Calculated properties

According to r2SCAN+rVV10, an isolated copper adatom on the (111) surface of silver subjected to 1.5% tensile biaxial strain has a nearest Ag neighbor distance in the transition-state geometry of the most favorable hop of 2.46 Å, a height above the topmost atom of the clean surface at the saddle point of the lowest-barrier hop of 1.80 Å, a Bader charge at the saddle point for the most favorable hop of 0.04 e and an abs(m_s) of the adatom from Hirshfeld partitioning, saddle point of the lowest-barrier hop of 0.00 μ_B.
According to rev-vdW-DF2, an ordered monolayer of the carboxylic acid C11H5F17O2 (R-COOH → RCOO* + H*, R = 1H,1H,2H,2H-perfluorodecyl, H* on a surface anion) on bare tetragonal SrTiO3(001), TiO2-ended (1.65 molecules/nm², 1 per cell) (remark: this kind of calculation missed its lab check) has a height of the monolayer's topmost atom above that of the uncoated surface, excluding hydrogen atoms of 8.5 Å.
At the r2SCAN+rVV10 level, a surface Cu atom (bonded to 9 Cu, and to O of the adsorbate; 0.2 Å above the adsorbate-free surface's top heavy atom) beside intact adsorbed AlMe2(OiPr) on adsorbate-free Cu (111) facet (surface coverage 0.67 nm⁻²) shows a smallest bonded Cu–Cu distance of 2.53 Å, a largest bond length d(Cu–Cu) of 2.61 Å and a d(Cu–O_ads) of 2.01 Å.
According to r2SCAN molecular dynamics, the recoil ejection of N from the surface of clean TiN(100) after replacing N with 3 Cl at 2.8 nm⁻² (outward normal impulse on the nitrogen atom, bound to the surface via 4 titanium neighbors and recessed 2.65 Å from the highest atom, recoil energy 11.79 eV, one trajectory in a 0.71 nm² cell at 0 K) has an outward normal displacement of N at t = 4.3 fs of 0.54 Å, an outward normal displacement of N at t = 9.02 fs of 1.07 Å, an outward normal displacement of N at t = 13.7 fs of 1.51 Å, an outward normal displacement of N at t = 20.72 fs of 2.03 Å, an outward normal displacement of N at t = 29.36 fs of 2.51 Å and an outward normal displacement of N at t = 44.13 fs of 3.04 Å.
According to r2SCAN on r2SCAN+rVV10 geometries, a surface Pt atom (bonded to 9 Pt, and to Co of the adsorbate; level with the adsorbate-free surface's top heavy atom) beside the adsorbed product of the step CoCp(CO)2 → Co(C5H5)(CO)* + CO* on adsorbate-free Pt (111) facet (surface coverage 0.94 nm⁻²) (remark: not fully relaxed in its magnetic state; the product may have lower forms) has a Pt Bader charge (ground state) of -0.13 e and a final-state Bader charge of Pt, including the core-hole charge of -0.08 e.
According to r2SCAN+rVV10, the reaction F(g) → F(surface) on F/Ir(100) with 13.6 F atoms nm⁻² adsorbed on the originally clean surface (simulation cell with a 1.18 nm² cross-section parallel to the surface) (remark: this method missed its lab check) has an integral reaction energy at this coverage, averaged from zero coverage of -3.58 eV.
At the optB88-vdW//rev-vdW-DF2 level, Rh(acac)(CO)2 adsorbed on Rh(111) precovered with 5.1 C2H5 per nm² (1.57 nm² cell, acac: acetylacetonate) (remark: the same calculation in rev-vdW-DF2 missed its lab check on clean surfaces) shows a chemisorption or physisorption energy (negative if bound) of -1.66 eV and a change in adsorbate binding energy from the clean surface (positive = weakened, negative = strengthened) of 1.61 eV.
According to DD-PBE0 on HSE06 geometries, B on Al's site next to a vacancy of Al in wurtzite AlN (P63mc) (charge -1, spin 1, about C1 symmetry, nucleus: Al with 4 N at 1.87 to 1.93 Å, 4.72 Å from the atom with the most spin) has an e²qQ/h of ²⁷Al of 6.29 MHz and a spin density integrated over the atom's Voronoi cell of -0.002 electrons.
At the PBEsol ΔSCF on HSE06 geometries level, an O atom (bonded to 1 S at 1.54 Å, 1 Al at 1.87 Å and 1 In at 2.43 Å; bonded to the added S; at the interface) at an O vacancy with added S (charge +6; 0.9 Å into the amorphous InGaZnO4 from the interface) in a stack of amorphous Al2O3 on amorphous InGaZnO4 (remark: atoms' shifts narrowly missed their lab check; one small model of the interface; includes a wider rearrangement of the stack; an unsure alignment; atoms move off their sites) shows a ΔBE (O 1s, same atom, with defect minus without) of 3.84 eV, an initial-state component of the O 1s CLS vs. the same atom in the defect-free cell of 3.09 eV and an O 1s chemical shift due to final-state effects, relative to the same atom in the defect-free system of 0.75 eV.
At the HSE06 level, interstitial H near the pseudomorphic Al0.5Ga0.5N/GaN(0001) interface (GaN side of interface 1 ((0001) Ga face, adjoining Al0.5Ga0.5N), distance 5.3 Å, bonded neighbors 1 N for charge +1 and 3 Ga for charge -1) (remark: one site in one model; one charge is only metastable; its depth differs with its charge; this method missed its lab check; includes rebonding) shows a position of the vertical 0 → +1 level above the top of the valence band of GaN of 0.04 eV, an E_relax after vertical transition (0 → +1) of 3.75 eV and a mass-weighted displacement ΔQ between charge states +1 and 0 of 7.5 amu^½ Å.
At the r2SCAN level, an In atom (bonded to 5 O; 3.78 Å from the defect) at an O vacancy (charge +2; the missing O was bonded to 4 In; nearest metals In at 2.2 Å, In at 2.4 Å, In at 2.7 Å, In at 2.8 Å and In at 3.5 Å) in amorphous In-Ga-Zn oxide (In:Ga:Zn = 10:1:1) (remark: not checked against measurements; a learned potential made the glass; without the cell's charged background, about 0.2 eV higher per unit of positive charge; with the core hole its sign may differ) shows an In 1s BE shift (initial state only) vs. mean In BE of the defect-free film of -0.04 eV and an initial-state ΔBE(In 1s) vs. the same atom without the defect of -0.01 eV.
At the ωB97M-V with measured sublimation enthalpies and rev-vdW-DF2's formation energy of the solid level, the reaction Co(acac)2(g) + 2 SiH2Cl2(g) → CoSi2(s) + 2 CH3CCH(g) + 2 HCHO(g) + 2 CO(g) + H2(g) + 4 HCl(g) (acac: acetylacetonate) (remark: this method missed its lab check) shows a ΔH_298K for the reaction of 8.82 eV.
At the r2SCAN molecular dynamics level, one impact of a neutral 25 eV Ne atom on bare Si(100) p(2x2) slab with tilted dimers (normal incidence, aimed 0.1 Å from the topmost Si atom, impact parameters 0.10 Å to top-layer Si and 1.82 Å to Si lying 1.4 Å below the top, slab temperature 0 K, depth measured from the topmost host atom (negative above it)) (remark: one trajectory, not a mean) shows a kinetic energy of the projectile at t = 0.8 fs of 24.95 eV, a kinetic energy of the projectile at t = 5.1 fs of 24.68 eV, a kinetic energy of the projectile at t = 9.3 fs of 23.30 eV, a kinetic energy of the projectile at t = 13.8 fs of 17.81 eV, a kinetic energy of the projectile at t = 17.1 fs of 5.51 eV and a kinetic energy of the projectile at t = 29.6 fs of 0.69 eV.
According to r2SCAN, an O atom (neighbours Ga at 1.90 Å (which has 5 O), Ga at 1.91 Å (4 O), Ga at 1.92 Å (3 O); 2.62 Å from the defect) at an O vacancy holding one H (charge +1; as H on metal; the missing O was bonded to 1 In and 2 Ga; nearest metals Ga at 1.8 Å, In at 2.3 Å, Ga at 3.0 Å, Ga at 3.6 Å and Ga at 3.7 Å) in a-InGaO (In:Ga = 1:5) (remark: such values missed their lab check; a learned potential made the glass; includes a lasting rearrangement of the glass) has a C_Q (e²qQ/h) of ¹⁷O of 5.27 MHz and an electric-field-gradient (EFG) asymmetry η of 0.52.
According to r2SCAN+rVV10, one triplet O2 molecule in ZrSiO4 (amorphous) (energetically preferred site in one glass model, centered 2.42 Å from the nearest atom of the unperturbed network, closest approach O–O at 2.60 Å, guest at rest) (remark: a learned potential made the glass; the search can miss sites where the gas takes an electron or reacts) has a QTAIM charge of the molecule of -0.05 e, a fraction of the free-molecule spin retained on the molecule of 0.98, a guest molecule bond length of 1.222 Å, a greatest distance moved by any atom of the glass of 0.30 Å and a strain energy E_strain of the host glass of 0.10 eV.
According to HSE06, O-vacancy defect near the interface of an amorphous La2O3 film on amorphous HfO2 (3.5 Å from interface 1 in a-La2O3, coordinated by 4 La) (remark: one site in one model) has a net spin magnetic moment in charge state -1 of 1 μ_B, a minimum La–La distance across the vacancy (q = -1) of 3.73 Å and a largest atomic Hirshfeld spin population, on La, charge state -1 of 0.26 μ_B.